Calculated properties

AM05 run on δ′-dititanium nitride [I4_1/amd], under biaxial strain of -1% in the (001) plane finished: density of states within about 0.2 eV of the Fermi energy = 0.406 states/eV per atom
SCAN+rVV10 run on Sn2AsS [R-3m] finished: density of states within about 0.2 eV of the Fermi energy = 0.495 states/eV per atom
DFT (r2SCAN) run on TiNbPtAl3 [Amm2] finished: density of states within about 0.2 eV of the Fermi energy = 0.523 states/eV per atom
mBEEF run on Mn4 Sc1 Ti1 [F-43m] (remark: doubtful) finished: density of states within about 0.2 eV of the Fermi energy = 0.539 states/eV per atom, degree of spin polarisation around EF = 23.66 %, largest local spin magnetic moment μ_spin = 1.238 μ_B
MS-B86bl run on Cu1 Ga1 Ru1 [P4/nmm] finished: density of states within about 0.2 eV of the Fermi energy = 0.596 states/eV per atom
DFT (LDA) run on Ag2 Ba1 Pd1 [R-3m] finished: density of states within about 0.2 eV of the Fermi energy = 0.461 states/eV per atom, mean carrier speed at the Fermi energy = 5.839 10⁵ m/s
DFT-PBEsol run on Sn3Si5 [R3m], at 4 GPa finished: density of states within about 0.2 eV of the Fermi energy = 0.055 states/eV per atom
DFT (LDA) run on Al1 Ca2 Sr1 [P4mm] finished: density of states within about 0.2 eV of the Fermi energy = 0.853 states/eV per atom, mean carrier speed at the Fermi energy = 3.167 10⁵ m/s
OFR2 run on Ag3 La1 Pt2 [P6/mmm] finished: density of states within about 0.2 eV of the Fermi energy = 0.262 states/eV per atom
r2SCAN+SOC run on Al1 Mo3 Nb2 [Cmmm] finished: density of states within about 0.2 eV of the Fermi energy = 0.732 states/eV per atom
hybrid DFT (HSE06) run on Cu2 Ge1 S1 Te2 [Imm2], under uniaxial strain of +1.5% in the [001] direction finished: density of states within about 0.2 eV of the Fermi energy = 0.124 states/eV per atom, strain energy Es = 0.658 meV per atom, uniaxial tensile stress (negative in compression) = 0.609 GPa
r2SCAN+rVV10 run on MoPt2 [Immm], -1% uniaxial strain along [100] finished: density of states within about 0.2 eV of the Fermi energy = 0.595 states/eV per atom, mean carrier speed at the Fermi energy = 5.446 10⁵ m/s
DFT (LDA) run on Al1 Ni1 Zn1 [Pmmm] finished: density of states within about 0.2 eV of the Fermi energy = 0.360 states/eV per atom, mean carrier speed at the Fermi energy = 7.379 10⁵ m/s
DFT-PBEsol run on nickel monogermanide [Pmmn] finished: density of states within about 0.2 eV of the Fermi energy = 0.330 states/eV per atom, mean carrier speed at the Fermi energy = 4.887 10⁵ m/s, free-carrier plasma energy averaged over all directions = 4.663 eV, product of resistivity and electron mean free path, averaged over directions = 13.64 10⁻¹⁶ Ω m²
LDA (VWN) run on Cr3SnGe2 [P6/mmm] finished: density of states within about 0.2 eV of the Fermi energy = 0.930 states/eV per atom
rev-vdW-DF2 run on PtIr2Cu3 [P-6m2], +1.5% biaxial strain in the (0001) plane finished: density of states within about 0.2 eV of the Fermi energy = 1.189 states/eV per atom, strain energy Es = 8.624 meV per atom, avg. in-plane stress (+ = tension) = 6.394 GPa
DFT-PBEsol run on ZrRu2Sn [Fm-3m] finished: density of states within about 0.2 eV of the Fermi energy = 0.114 states/eV per atom
WC run on Sb1 Sn1 V6 [Pm-3] finished: density of states within about 0.2 eV of the Fermi energy = 1.193 states/eV per atom
MS2 run on Ca1 Sn1 Zn1 [P6_3mc], under 1 GPa pressure finished: density of states within about 0.2 eV of the Fermi energy = 0.122 states/eV per atom
PBEsol+SOC run on Ca2AuZn2 [Immm] finished: density of states within about 0.2 eV of the Fermi energy = 0.592 states/eV per atom
rev-vdW-DF2 run on Ca1 Ge1 P1 Pd2 [I4mm] finished: density of states within about 0.2 eV of the Fermi energy = 0.473 states/eV per atom
DFT-PBEsol run on α-Sr2VO4 finished: density of states within about 0.2 eV of the Fermi energy = 0.324 states/eV per atom, degree of spin polarisation around EF = 82.45 %, largest local spin magnetic moment μ_spin = 0.632 μ_B
hybrid DFT (HSE06) run on Cu1 Hf2 Ru1 [Fm-3m], +1.6% [110] uniaxial strain, lateral dimensions fixed finished: density of states within about 0.2 eV of the Fermi energy = 0.512 states/eV per atom, mean carrier speed at the Fermi energy = 3.992 10⁵ m/s, strain energy Es = 3.464 meV per atom, uniaxial tensile stress (negative in compression) = 3.916 GPa
MS-B86bl run on Mg1 Rh1 Zr2 [P4mm], +1.5% [110] uniaxial strain, lateral dimensions fixed finished: density of states within about 0.2 eV of the Fermi energy = 0.506 states/eV per atom, mean carrier speed at the Fermi energy = 3.901 10⁵ m/s, strain energy Es = 2.100 meV per atom, uniaxial tensile stress (negative in compression) = 2.480 GPa
SOGGA run on scandium monotelluride [P-6m2] finished: density of states within about 0.2 eV of the Fermi energy = 1.247 states/eV per atom, mean carrier speed at the Fermi energy = 2.759 10⁵ m/s
LDA+SOC run on Ru1 Ti3 [P4/mmm] finished: density of states within about 0.2 eV of the Fermi energy = 1.292 states/eV per atom, mean carrier speed at the Fermi energy = 2.754 10⁵ m/s
r2SCAN-L run on L12 TiPd3 [Pm-3m], +2% biaxial strain in the (001) plane, other dimensions held finished: density of states within about 0.2 eV of the Fermi energy = 0.707 states/eV per atom, mean carrier speed at the Fermi energy = 1.900 10⁵ m/s, strain energy Es = 14.05 meV per atom, avg. in-plane stress (+ = tension) = 7.204 GPa
r2SCAN+SOC run on Nb1 O4 Sr2 [I4/mmm] finished: density of states within about 0.2 eV of the Fermi energy = 0.416 states/eV per atom
DFT (r2SCAN) run on Nb2 Zr1 [Cmcm] finished: density of states within about 0.2 eV of the Fermi energy = 1.321 states/eV per atom
mBEEF run on YRh3Ga2 [P6/mmm] (remark: doubtful) finished: density of states within about 0.2 eV of the Fermi energy = 0.560 states/eV per atom
PBEsol+SOC run on Co1 F6 In1 [R-3] finished: density of states within about 0.2 eV of the Fermi energy = 0.776 states/eV per atom, largest local spin magnetic moment μ_spin = 3.101 μ_B, maximum absolute m_orb over all atomic sites = 0.268 μ_B
DFT-PBEsol run on ZrPbTe [P4/nmm], on the lattice of ZrGeTe finished: density of states within about 0.2 eV of the Fermi energy = 0.311 states/eV per atom